DFT results

Calculations on the MnP-type NiSi(010) / Si-terminated fluorite NiSi2(111) junction (listed from the bottom up, matched at 4:9 surface cells, strained by up to 1.7%, each crystal's close-packed rows turned from the last one's by 13°) with r2SCAN meta-GGA (remark: an idealized interface) yield an interlayer spacing (between the lower NiSi and the upper NiSi2) of 1.85 Å, a shortest Si-Si distance (between the lower NiSi and the upper NiSi2) of 2.29 Å, a shortest Si-Ni distance (between the lower NiSi and the upper NiSi2) of 2.36 Å, a shortest Ni-Si distance (between the lower NiSi and the upper NiSi2) of 2.20 Å and a shortest Ni-Ni distance (between the lower NiSi and the upper NiSi2) of 2.44 Å.